{"formula": "ZnInGaSnN4", "sg": "Pm", "xc": "PBEsol", "cell volume per atom [Å³/atom]": 13.4}
{"formula": "Li4Si2Se3S3", "sg": "P1", "xc": "PBEsol", "cell volume per atom [Å³/atom]": 20.8}